Compound; Symmetry; Case; Functional; Remark; Result
Sr2CaTcO6; I4/m; -; LDA; -; average DOS within approximately ±0.4 eV of the Fermi level 0.504 states/eV per atom
NaZr2AsTe2; R-3m; -; r2SCAN; -; "lattice parameter a 4.020 Å; c 32.51 Å"
monoclinic Ca6ZnAl; C2/m, no. 12; neutral calcium antisite on the zinc site (CaZn), 32-atom cell, from the pure elements; BEEF-vdW; doubtful: it includes the strain energy of another functional's geometry; defect formation energy 0.85 eV
cubic VWMoMn; F-43m, no. 216; substitutional niobium on the vanadium site (Nb_V), 1 in 8; r2SCAN; -; substitution energy 0.31 eV